Computed values

bare ruthenium(0001) versus amorphous SiO2, OH coverage 4.1 nm⁻², initial uptake of bis(acetylacetonato)dicarbonylruthenium after the inhibitor aniline (100 Pa; a full layer wherever it stays), p_precursor = 10 Pa | transition-state theory on optB88-vdW//r²SCAN+rVV10 (no better than guessing on published processes) (remark: r2SCAN+rVV10 missed its lab check on sticking probabilities; first steps on ideal surfaces, not a film's selectivity; one patch of a glass that a learned potential made; the slab has a lower form; this approach missed its lab check on selectivity; uptake on Ru(0001) may be too high; uptake on SiO2 is rough) | log10(R_Ru(0001)/R_SiO2) for uptake at 250 °C 9.8